First-principles data

formula; space group; method; result
orthorhombic Ti3Sn; Cmcm; r2SCAN; bulk modulus B0 117 GPa
Li4FeHfO6; C2; r2SCAN+U; "effective mass of electrons along the crystallographic b axis 3.1 mₑ; electron effective mass me* at 7° from c 3.6 mₑ; electron eff. mass (7° off the (100) normal) 8.7 mₑ"